Cd2HgZnTe4 (Pmm2), neutral Zn vacancy, 32-atom cell, from the pure elements; PET-OMAD-S (machine-learned potential); formation energy 1.97 eV
GaMn2 (Fmmm); optPBE-vdW; density of states within about 0.4 eV of the Fermi level 1.052 states/eV per atom; spin polarisation near the Fermi level -36.35 %; largest spin moment on one atom 3.293 μB
ZnRu4Ti5 (P4/mmm), (110) facet, 8.6 Å slab; HISS; calculated band gap 0.00 eV
CsCl-type GaCo, Ta_{Ga} defect, site fraction 1/16; GGA-PBEsol; substitution energy -0.09 eV
NpNa4O5 (I4/m), F_{O} defect (6-fold site), site fraction 1/15; DD-RSH-CAM; calculated gap between filled and empty levels 0.000 eV; net spin moment of the cell 4 μB; largest spin moment on one atom 1.856 μB
ordered SnS1.25Te0.75 (P3m1), S_{i}^0 defect, 36-atom supercell, referenced to the pure elements; r2SCAN+D3(BJ); formation energy 0.29 eV
GaNaAs (C2/m), (001) facet, 21.3 Å slab; HISS; electron affinity 2.09 eV
InAu3Mg4 (R-3m); HSE06; calculated band gap 0.00 eV
AlZnPtRu (F-43m), (110) facet, 4.2 Å slab; r²SCAN; density of states within about 0.2 eV of the Fermi level 0.885 states/eV per atom
ordered Hf0.5Zr0.5Ge (Pmc2_1); r2SCAN+SOC; density of states within about 0.2 eV of the Fermi level 0.186 states/eV per atom
Zn2Pd3O8 (C2/m); mBEEF; calculated widest gap near the Fermi level 1.433 eV; calculated gap between filled and empty levels 1.433 eV
CoZr4 (Ibam); r²SCAN; volume 20.6 Å³ per atom
Ti2NbTe6 (C2/m); r2SCAN+D3(BJ); formation energy -0.70 eV per atom
V8Cr (I4/mmm), (101) surface, 8.4 Å film; r²SCAN; surface energy 2.88 J/m²
GaIn2PAs2 (P3m1); r²SCAN; calculated gap between filled and empty levels 0.152 eV
sodium hexatitanate (C2/m), v_{O}^0 defect (site 2 of 7), supercell size: 42 atoms; vdW-DF2 (remark: doubtful: the moment doesn't fit the electron count, so bands are partly filled on this k-mesh); net spin moment of the cell 1.373 μB; largest spin moment on one atom 0.437 μB
strontium hexafluorogermanate (R-3m), (11-20) facet, 7.1 Å slab; PET-MAD-S 1.6 (machine-learned potential); surface energy 0.26 J/m²
ordered Sc3.5Ga1.5N (Cmmm); OFR2; density of states within about 0.4 eV of the Fermi level 0.468 states/eV per atom
Zr3N2 (R-3c); MS1 (remark: doubtful: it includes the strain energy of another functional's geometry); formation energy -1.47 eV per atom
V2Sc (I4/mmm), (101) facet, 9.0 Å slab; GGA-PBEsol; surface energy 2.02 J/m²
Ru5AuGa6 (Immm), (001) surface, 19.1 Å film; HSE06; calculated band gap 0.00 eV
Ta2PtS6 (C2/m), As_{S} defect (site 1 of 3), site fraction 1/18; r²SCAN; density of states within about 0.4 eV of the Fermi level 0.134 states/eV per atom
ordered Sn0.25Ge0.75Te (Pm), Cu_{Ge} defect (site 2 of 3), site fraction 1/12; r2SCAN+rVV10; lattice constant a 7.283 Å; lattice constant b 4.223 Å; lattice constant c 7.767 Å; mean distance from the doped site to its 3 nearest neighbours 2.538 Å; change in volume per atom -0.863 %
ThCr2Si2-type Fe2NpGe2; PBEsol+SOC (remark: doubtful: the run may have ended in a false, metastable or unconverged electronic or spin state); density of states within about 0.2 eV of the Fermi level 1.913 states/eV per atom; largest spin moment on one atom 0.021 μB
Sn4Ir (C2/m), v_{Sn}^0 defect, supercell size: 30 atoms; r2SCAN+SOC; density of states within about 0.4 eV of the Fermi level 0.391 states/eV per atom
HgBa2O2Br2 (C2/m), (010) facet, 10.6 Å slab; r²SCAN; calculated smallest direct gap 3.574 eV
Sc3Pd2Ni (P4/mmm), neutral Ni vacancy, 24-atom cell; r²SCAN; density of states within about 0.4 eV of the Fermi level 0.663 states/eV per atom
SnNiSb (Pmn2_1); r²SCAN; volume 20.8 Å³ per atom
ordered BeSe0.5Te0.5 (I-42d); GGA-PBEsol; calculated smallest direct gap 2.047 eV
scheelite-type calcium molybdate (I4_1/a); GGA-PBEsol; elastic constant C44 34.04 GPa; Poisson's ratio (Hill average) 0.301; longitudinal speed of sound in a polycrystal 5.522 km/s; transverse speed of sound in a polycrystal 2.944 km/s; elastic Debye temperature 419.1 K [measured: C44 36.9 GPa (tetragonal 4/m, single crystal), Poisson's ratio 0.29, longitudinal speed of sound 5.601 km/s (tetragonal, single crystal, 298 K, Hill average of single-crystal constants, adiabatic, ultrasonic pulse), transverse speed of sound 3.066 km/s (tetragonal, single crystal, 298 K, Hill average of single-crystal constants, adiabatic, ultrasonic pulse), Debye temperature 432.8 K (298 K, from elastic constants, Hill average from single-crystal elastic constants, ultrasonic pulse)]
YbNi4P2 (P42/mnm); HSE06; calculated band gap 0.00 eV [measured: band gap 0 eV (metallic, no gap)]
Ni4PdTi (F-43m), C_{i}^0 defect, supercell size: 24 atoms; TM; density of states within about 0.4 eV of the Fermi level 0.969 states/eV per atom